At the DFT (r2SCAN) level, ScK$_3$Cl$_6$ (R-3, No. 148) (+1.6% uniaxial strain along [0001]) shows a min. optical phonon freq. at Γ (imag. as negative) of 55.10 cm-1.

According to BEEF-vdW, Ag4Co (I4/m) has a formation enthalpy of 0.26 eV atom⁻¹.